Simulation summary

Ac1 La1 O2 Te1 (Pmmn); r2SCAN+rVV10; net magnetization: 0.00 μB per atom
TiTa2O6 (P42/mnm); r2SCAN+U; net magnetization: 0.00 μB per atom
B3 Ca1 O7 Sc1 (Cmm2); DFT-r2SCAN; net magnetization: 0.00 μB per atom
Ag1 As4 Ir3 Rh2 Te8 (P-3); r2SCAN+rVV10; net magnetization: 0.00 μB per atom
B6 In5 Se6 (P-1); DFT-r2SCAN; net magnetization: 0.00 μB per atom
Al2 O5 Sn1 (P2/m); DFT-r2SCAN; net magnetization: 0.00 μB per atom
Cr4 O18 Si1 Ti5 (P-1); r2SCAN+U; net magnetization: 0.00 μB per atom
Be5 Cu5 Pd2 (P4/mmm); DFT-r2SCAN; net magnetization: 0.00 μB per atom
SmBiAl2Mo2O12 (P-3); r2SCAN+U (remark: 4f moments left out); net magnetization: 0.00 μB per atom
WC-type HfS; DFT-r2SCAN; net magnetization: 0.00 μB per atom
Cd3 Cs2 Te4 (P4_2/mcm); r2SCAN+rVV10; net magnetization: 0.00 μB per atom
MgCd4Se5 (I-4); r2SCAN+rVV10; net magnetization: 0.00 μB per atom
Hg2 Pb1 Te4 (I-4); r2SCAN+rVV10; net magnetization: 0.00 μB per atom
Dy1 Mg2 Rh3 (P-3m1); DFT-PBEsol (remark: 4f moments left out); net magnetization: 0.00 μB per atom
Ag1 Cu1 S4 Sb2 (P2_1/m); DFT-r2SCAN; net magnetization: 0.00 μB per atom
Al4 Cu1 Sc1 (I4/mmm); DFT-r2SCAN; net magnetization: 0.00 μB per atom